Calculated properties

We ran PBE+D3(BJ) on In2SeS in P-3m1 and found that its bulk modulus is 30 GPa. When ordered MgSn₀.₅Ge₀.₅N₂ in Pc is calculated with PET-OMat-S (machine-learned potential), the bulk modulus is 128 GPa.